Computed values

| Crystal | Symmetry | System | Method | Remark | Energy of substitution [eV] |
|---|---|---|---|---|---|
| rhombohedral Mn$_4$SiV$_3$ | R$\bar{3}$m, rhombohedral | Sn at the vanadium position (8-fold site), substituted fraction x = 1/12 | DFT (r2SCAN) | doubtful | 1.5 |
| tetragonal Ba$_2$IrRh$_3$Sn$_4$ | P$\bar{4}$m2, tetragonal | Sb at the Sn position (site 2 of 3), substituted fraction x = 1/16 | hybrid DFT (HSE06) | - | -0.4 |
| NbWS2Se2 | P3m1 | As substituting for Se (site 3 of 4), 1 in 16 | r2SCAN+rVV10 | - | 1.7 |
| CaAg2 | Imma | Y substituting for Ca, 1 in 8 | optB86b-vdW | doubtful: it includes the strain energy of another functional's geometry | 0.1 |
| Rh4NiSi2 | R-3m | As substituting for Si, 1 in 8 | DFT (PBEsol) | - | 0.9 |
| tetragonal CoCuNi$_6$ | P4/mmm, tetragonal | Pd at the Ni position (next to 4 Co and 8 Ni), substituted fraction x = 1/24 | DFT (PBEsol) | - | 0.3 |
| orthorhombic CdPb$_3$S$_4$ | Imm2, orthorhombic | In at the Pb position (5-fold site), substituted fraction x = 1/9 | rev-vdW-DF2 | doubtful: it includes the strain energy of another functional's geometry | 0.5 |
| tetragonal Ba$_3$O$_5$Si | I4/mcm, tetragonal | Fe at the Si position, substituted fraction x = 1/4 | DFT (PBEsol) | - | 6.0 |
| Hg2Zn2SeTe3 | Pm | Cl substituting for Se (site 1 of 2), 1 in 4 | DFT (r2SCAN) | doubtful | 0.1 |
| monoclinic KTe$_5$Tl | Cm, monoclinic | Hg at the Tl position, substituted fraction x = 1/4 | hybrid DFT (HSE06) | - | 1.1 |
| hexagonal NbSe$_2$ | P$\bar{6}$m2, hexagonal | Ti at the Nb position (site 3 of 3), substituted fraction x = 1/12 | r2SCAN+D3(BJ) | doubtful: it includes the strain energy of another functional's geometry | -0.5 |
| hexagonal Ba$_2$BiLi$_2$Sb | P$\bar{6}$m2, hexagonal | As at the Bi position, substituted fraction x = 1/4 | MACE-MPA-0 (machine-learned potential) | - | -0.3 |